Calculated properties

Formula, Symmetry, Case, Functional, Ionization potential (IP) [eV]
Bi2Sb4Se3Te6, "C2/m, #12", "two-dimensional structure, 1 layer", PBE+D3(BJ), 5.05